{"formula": "Ba4AsSe2Cl", "sg": "P2/m", "xc": "DFT (LDA)", "hole effective mass (harmonic mean over directions) [m_0]": 0.361}
{"formula": "In2Ga2BN5", "sg": "I-4m2", "xc": "WC", "hole effective mass (harmonic mean over directions) [m_0]": 0.251}
{"formula": "Cs2SeI4", "sg": "I4/mmm", "xc": "DFT-r2SCAN", "remark": "doubtful", "hole effective mass (harmonic mean over directions) [m_0]": 6.005}
{"formula": "Cd2ZnS2Te", "sg": "Imm2", "xc": "DFT-HSE06", "remark": "doubtful", "hole effective mass (harmonic mean over directions) [m_0]": 0.581}
{"formula": "BaSrCdAs2", "sg": "Cmc2_1", "xc": "DFT-PBEsol", "hole effective mass (harmonic mean over directions) [m_0]": 0.233, "polycrystalline shear modulus in the Voigt-Reuss-Hill approximation [GPa]": 25.35, "Young's modulus E in the Hill approximation [GPa]": 63.22, "Poisson's ratio ν_H in the Hill approximation": 0.247, "v_L (polycrystal) [km s⁻¹]": 3.703}
{"formula": "HfRuTe", "sg": "F-43m", "xc": "DFT (LDA)", "remark": "doubtful: the gap is so narrow that the bands may be inverted", "hole effective mass (harmonic mean over directions) [m_0]": 0.303}
{"formula": "LiCa2SbO", "sg": "P4/mmm", "xc": "DFT (LDA)", "remark": "doubtful: the gap is so narrow that the bands may be inverted", "hole effective mass (harmonic mean over directions) [m_0]": 0.092}
{"formula": "Al5NAs4", "sg": "R3m", "xc": "DFT-r2SCAN", "remark": "doubtful: the gap is so narrow that the bands may be inverted", "hole effective mass (harmonic mean over directions) [m_0]": 0.259}
{"formula": "Ca2V2O7", "sg": "C2/m", "xc": "DFT (LDA)", "remark": "doubtful", "hole effective mass (harmonic mean over directions) [m_0]": 3.322}
{"formula": "HfTh2O3I6", "sg": "Cm", "xc": "rVV10", "hole effective mass (harmonic mean over directions) [m_0]": 0.450, "polycrystalline shear modulus in the Voigt-Reuss-Hill approximation [GPa]": 18.05, "Young's modulus E in the Hill approximation [GPa]": 47.77, "highest phonon frequency at q = 0 for the cell used in the calculation [cm⁻¹]": 466.5, "ΔH_mix relative to ThOI2 (R3m) and HfOI2 (R3m) [meV/atom]": 11.71, "Poisson's ratio ν_H in the Hill approximation": 0.323}
{"formula": "K3Lu3SeS5", "sg": "P31m", "xc": "r2SCAN+D3(BJ)", "hole effective mass (harmonic mean over directions) [m_0]": 0.512, "ΔH_mix relative to KLuSe2 (P-3m1) and KLuS2 (P-3m1) [meV/atom]": 3.103}
{"formula": "NbOsBi", "sg": "F-43m", "xc": "DFT-PBEsol", "remark": "doubtful: the gap is so narrow that the bands may be inverted", "hole effective mass (harmonic mean over directions) [m_0]": 0.516}
{"formula": "PbSbO2F", "sg": "P2_1/m", "xc": "DFT-PBEsol", "remark": "doubtful", "hole effective mass (harmonic mean over directions) [m_0]": 1.387}
{"formula": "ordered AlAs0.2Sb0.8", "sg": "R3m", "xc": "DFT (LDA)", "hole effective mass (harmonic mean over directions) [m_0]": 0.200}
{"formula": "CsTlSiCl5Br", "sg": "Imm2", "xc": "DFT-PBEsol", "remark": "doubtful", "hole effective mass (harmonic mean over directions) [m_0]": 1.284}
{"formula": "ordered Cs1.5RbLi0.5Sb", "sg": "R-3m", "xc": "rev-vdW-DF2", "hole effective mass (harmonic mean over directions) [m_0]": 1.248}